DFT results

## InN (space group F-43m), -1% uniaxial strain along [110]
SOGGA11 results
strain energy E<sub>s</sub>: 0.609 meV per atom
longitudinal stress in uniaxial tension (+) or compression (−): -1.211 GPa

## tetragonal Sn<sub>2</sub>SiGeO<sub>8</sub> (space group I-4m2)
HSE06 results
calculated VBM–CBM gap: 3.6 eV